Computed values

At the r²SCAN level, a free-standing (101̄1) slab, 2.9 nm thick, of Ti (P6₃/mmc) (26-atomic-layer slab, Ti-terminated on both sides with an unrelaxed first interlayer spacing of 0.37 Å) (remark: magnetic here, unlike the bulk, perhaps spuriously) shows a relaxed d_1,2 (top layer = 1) of 0.396 Å, a relaxed d_2,3 (top layer = 1) of 1.730 Å and a relaxed d_3,4 (top layer = 1) of 0.334 Å.